Simulation summary

Within HSE03, wurtzite MgTe (P63mc) (+3.6% shear strain between [1-100] and [11-20]) is found to have a theoretical band gap of 3.04 eV. Experiment gives unstrained MgTe (β, wurtzite, P63mc) a band gap of 3.49 eV (direct). Cd<sub>3</sub>S<sub>2</sub>Te (Cm) was studied in r2SCAN meta-GGA, where its theoretical band gap equals 0.89 eV. Within HSE06 hybrid DFT, RhCuO3 (C2/m) is found to have a theoretical band gap of 0.00 eV. Within HSE06 hybrid DFT, Te (R-3) is found to have a theoretical band gap of 1.46 eV. Experiment gives Te (hexagonal, P3121) a band gap of 0.34 eV. SiO<sub>2</sub> (P2<sub>1</sub>/c) (-3% biaxial strain in the (001) plane) was studied in PBEsol0, where its theoretical band gap equals 8.33 eV. Experiment gives unstrained SiO2 (amorphous, fused silica) a band gap of 9.0 eV (298 K). Within optB86b-vdW, GeSnC (Imma) is found to have a theoretical band gap of 0.00 eV. Within HSE03+SOC, C<sub>10</sub>H<sub>8</sub>Br<sub>2</sub>Cl<sub>2</sub>Sb<sub>2</sub>Pt (P-1) is found to have a theoretical band gap of 0.61 eV. InTa<sub>3</sub>Bi<sub>5</sub> (P6/mmm) (-1% biaxial strain in the (10-10) plane) was studied in HSE06 hybrid DFT, where its theoretical band gap equals 0.00 eV.